Hf(OMe)4 adsorbed on α-cristobalite SiO2(101) with 2.4 OSiMe3 and 2.4 OH per nm², coverage 0.61 per nm², intact by r2SCAN+rVV10 (remark: one of several forms of this termination) → net Bader charge of the adsorbate 0.02 e, VL shift upon adsorption -0.19 eV
2H-WSe₂, F in an interstitial position (Fᵢ) by DD-RSH-CAM → r_min(F–Se), charge state q = -1 2.55 Å
freestanding HfO₂ membrane with (1̄01) faces and 10 cation layers, derived from the monoclinic P21/c polymorph, bare by r2SCAN+rVV10 (remark: the same calculation in HSE06 missed its lab check; the k-mesh can miss a band edge) → ionization energy (IE) from the bulk VBM to the mean vacuum level of the two faces 7.00 eV
Ta(110) with one Ta atom 4.6 Å below the surface replaced by W by rev-vdW-DF2 → h_W above the clean-surface top atomic plane -4.60 Å, shift of W from its lattice site 0.02 Å, W–Ta NN distance 2.82 Å, Bader charge on W -0.77 e, largest atomic displacement in the host lattice 0.06 Å
amorphous InZnO_x (In/Zn = 1/3), Zn atom (bonded to 4 O; 2.74 Å from the defect) at interstitial H (charge +1; as a hydroxyl; nearest metals Zn at 2.1 Å, Zn at 2.4 Å, In at 2.6 Å, In at 2.7 Å and Zn at 2.7 Å) by r²SCAN (remark: such values missed their lab check; a learned potential made the glass; includes a lasting rearrangement of the glass) → ⁶⁷Zn quadrupole coupling constant (C_Q) 24.5 MHz, quadrupolar asymmetry 0.67
amorphous-phase InGaZnO₄, O atom (bonded to 2 In and 2 Ga; 3.16 Å from the defect) at an O vacancy holding one H (charge -1; as H on metal; the missing O was bonded to 1 In, 1 Ga and 2 Zn; nearest metals Ga at 1.7 Å, Zn at 2.0 Å, Zn at 2.4 Å, In at 3.1 Å and Ga at 3.2 Å) by r²SCAN (remark: such values missed their lab check; a learned potential made the glass; it may ionize in a larger cell; metals trap two of the electrons, and in HSE06 such forms are almost never as stable as charge +1) → ¹⁷O QCC (C_Q) 2.85 MHz, quadrupolar asymmetry 0.69
GaAs (space group F-43m) doped with 6.9×10²⁰ cm⁻³ Si occupying 3.12% of the Ga sublattice, periodic array of neutral dopants, at the undoped r2SCAN lattice, no spin-orbit coupling by TASK on r2SCAN geometries (remark: the same calculation in HSE06 missed its lab check) → calculated energy gap change of the dopant-free host with an equal number of excess electrons in a homogeneous neutralizing background -0.015 eV
gas-phase dissociative electron attachment e⁻ + Mg(OEt)2 → Mg(OEt)⁻ + OEt by B2GP-PLYP-D3(BJ)//ωB97X-D3(BJ) (remark: not checked against measurements; a structure keeps a stray imaginary mode) → 0 K thermochemical threshold energy 2.90 eV
freestanding (110) film of cubic-phase CeO₂ (fluorite, space group Fm-3m) with a thickness of 8 cation layers, with 1 NH3 taken up on each face per 42 Å² cell by r2SCAN on r2SCAN+rVV10 geometries (remark: not checked against measurements) → surface formation energy (mean of both faces, relative to the crystal and free NH3 at 0 K) 0.93 J/m^2, energy relative to the bulk cubic (fluorite, Fm-3m) phase and free NH3 at 0 K 303.2 meV per cation, binding energy per adsorbed NH₃ relative to the pristine film (negative for favorable binding) -0.739 eV
O interstitial in amorphous In-Ga-O (In:Ga = 1:1), at a site where it rests at charge 0 as a peroxide ion, with O bonded to Ga at 1.97 Å, In at 2.23 Å, In at 2.53 Å, and O bonded to Ga at 1.85 Å, In at 2.34 Å, Fermi level at the conduction band minimum, against ½O2 by HISS (remark: a learned potential made the glass; not checked against measurements, and a related check on crystals missed; one site in one model) → E^f (q = 0) 0.92 eV, E^f (q = -2) -1.62 eV
TMSDMA on the clean Rh(111) surface, coverage 1.01 per nm², intact by r2SCAN+rVV10 → net Bader charge of the adsorbate 0.12 e, change in surface work function due to the adsorbate -1.54 eV
fragmentation of adsorbed W(CO)₅ into W(CO)₄ and CO adspecies on Si-terminated t-WSi₂(112) by harmonic transition-state theory on r2SCAN+rVV10//rev-vdW-DF2 (remark: the same calculation in rev-vdW-DF2 missed its lab check on barriers) → log10(k1/s⁻¹), forward step, T = 200 °C 5.0, log10(k1/s⁻¹), forward step, T = 300 °C 6.5, log10(k1/s⁻¹), forward step, T = 400 °C 7.5, 300 °C reverse rate constant per site at unit coverages, log10(k/s⁻¹) 3.7
Al(C₂H₅)₃Br* → Al(C₂H₅)₃* + Br* on Al/Sc-terminated Al₃Sc(111) by RPBE//rev-vdW-DF2 (remark: no saddle was found on the path) → proposed-path barrier height above the adsorbed initial state 0.05 eV
W(100) without adsorbates, one impact of a neutral 25 eV He atom, incident along the normal, on a line that passes 1.29 Å from W at the top and 1.64 Å from W at the top, slab at 0 K, at the moment of the greatest force on the projectile by r²SCAN (remark: not checked against measurements; one trajectory, not a mean) → E_pot − E_pot(slab at rest, projectile at ∞) 18.21 eV
isolated neutral Kr–Lu atom pair, lowest electronic state found, relative to the separate atoms by scalar-relativistic Hartree-Fock (remark: not checked against measurements) → pair interaction energy at an interatomic distance of 1.4 Å 48.67 eV, pair interaction energy at an interatomic distance of 1.5 Å 34.57 eV, pair interaction energy at an interatomic distance of 1.6 Å 24.68 eV, pair interaction energy at an interatomic distance of 1.8 Å 12.61 eV, pair interaction energy at an interatomic distance of 2 Å 6.530 eV, pair interaction energy at an interatomic distance of 2.2 Å 3.517 eV
first transition state of Ga-N bond breaking in the aqueous etching of GaN by HBr (modeled with the Ga(OH)₂(H₂O)-NHGa(OH)₂(H₂O) cluster), 3 further explicit waters, etchant at 1 mol/L, its parts already together, a path on which the metal first binds the new group; at this point: Ga-Br forms by B3LYP-D4/C-PCM → Ga–N distance to the leaving group 1.961 Å, absolute value of the imaginary frequency 58 cm-1, incipient Ga–Br bond length 3.180 Å, angle between the incoming and leaving groups at the reaction center 78 deg
3C-GaP, H–H defect pair (Hᵢ–Hᵢ), in its lowest form at each charge by r²SCAN (remark: not checked against measurements) → lowest principal value of the force dipole tensor at defect charge q = 0 (positive when it dilates the crystal) 2.8 eV, median of the three elastic dipole tensor eigenvalues for the defect with charge 0 (positive when the crystal tends to expand) 3.6 eV, largest principal value of the elastic dipole tensor in charge state 0 (positive for lattice expansion) 3.6 eV
AlN (space group P6₃mc, hexagonal), (101̄0) cleavage through a layer of substitutional Be on Al sites, wurtzite structure, 1.62 Be per nm² or 1 per 4 primitive cells of the plane, neutral cell, cut between atomic planes 1.79 Å apart, with Al and N outermost on both sides by PBEsol on rescaled r2SCAN geometries (remark: not checked against measurements; may depend on the slab's thickness) → segregation energy per Be atom from the bulk to the relaxed fracture surface (negative for an embrittler) -1.97 eV, relative shift of the relaxed separation work from the pure-crystal value -10.8 %, relaxed cleavage energy (sum over both faces) 4.18 J/m^2
TiN(111) slab capped by a complete O plane in place of the next N plane, with one O–H bond per three capping O atoms, F atom (bonded to Ti of the surface) of adsorbed atomic F, coverage 1.08 per nm² by r2SCAN on r2SCAN+rVV10 geometries (remark: an idealized termination; a bond of the surface opens; the hole is probably overscreened in this small cell) → q_Bader(F) with the core hole (hole charge included) 0.01 e, change in adsorbate Bader electron population from the ground state to the core-hole state (overestimates electron transfer) 0.34
SiH₃N(C(CH₃)(NCH₃))(CH₃) adsorbed on the Ru(101̄5) surface by optB88-vdW//rev-vdW-DF2 (remark: the same calculation in rev-vdW-DF2 missed its lab check) → adsorption energy E_ads (negative = bound) -4.36 eV, ΔEf [CH₄(g)/NH₃(g)/SiH₄(g)/H₂(g) reference] -0.18 eV
(100)-oriented NiO with a clean surface, reaction Ni* + 2 H(Me2amd)(g) → Ni vacancy holding 2 H + Ni(Me2amd)2(g) (Me2amd = N,N'-dimethylacetamidinate) at a top Ni atom (originally bonded to 5 O), 1.38 nm² cell by RPBE//r2SCAN+rVV10 (remark: r2SCAN+rVV10 missed its lab check on which materials etch) → overall reaction energy, normalized per atom removed 0.44 eV
amorphous In-Ga-Zn oxide (In:Ga:Zn = 3:1:1), O atom (bonded to 2 Ga and 1 Zn at 1.84 to 2.03 Å), defect-free, quenched sample 1 by HSE06 on r2SCAN geometries (remark: such values missed their lab check; a learned potential made the glass; the sign means little, as η is near 1) → ¹⁷O QCC (C_Q) 3.84 MHz
gaseous InMe(AsH3), name: (arsine)(methyl)indium by PBE0-D3(BJ)//ωB97X-D3(BJ) (remark: not checked against measurements; more diffuse functions might bind the anion more) → adiabatic electron affinity EA_ad 0.23 eV, VDE of the anion 0.31 eV
AuAl2 (space group Fm-3m), interstitial Al by PBEsol (remark: not checked against measurements) → effective E_f of the defect in stoichiometric material at 300 °C 1.31 eV